DFT results

We ran r2SCAN+rVV10 on adsorbed SiH4 on amorphous SiO2 at an OH coverage of 4.1 groups per nm² (molecular adsorbate, areal density 0.69 nm⁻²) (remark: one small patch, and a learned potential made the glass; the surface is metastable, as it has a lower form) and found that its surface deformation energy is 0.00 eV, its molecular deformation energy on adsorption is 0.00 eV, its interaction energy between the deformed adsorbate and the deformed surface is -0.33 eV, its E_ads,nl (nonlocal dispersion part of the adsorption energy) is -0.18 eV, its change in vibrational zero-point energy (ZPE) due to adsorption is 0.04 eV and its largest harmonic wavenumber of the adsorbed species is 2251 1/cm.